First-principles data

## interstitial H near the interface of SiO2 on Si(001), 0.4 Å into the amorphous SiO2 from interface 1, bonded to 1 O at charge +1, bonded to 1 Si at charge -1
hybrid DFT (HSE06) results
remark: one site in one model; a metastable level; its rebonding leaves an atom further out short of a bond; this method missed its lab check; includes rebonding
vertical (Franck–Condon) transition level from charge state 0 to +1, above EV of Si: 0.15 eV
E(q = +1, geometry of q = 0) − E(q = +1, relaxed geometry): 0.80 eV
mass-weighted displacement ΔQ between charge states +1 and 0: 7.6 amu^½ Å